DFT results

With mBEEF, we obtain for Nb6Mo5Pt (C2/m) a density of states within about 0.4 eV of the Fermi energy of 0.576 states/eV per atom.
With DFT (PBEsol), we obtain for an Ag_Pd center in B2 CuPd (site fraction 1/16) a density of states within about 0.4 eV of the Fermi energy of 0.857 states/eV per atom.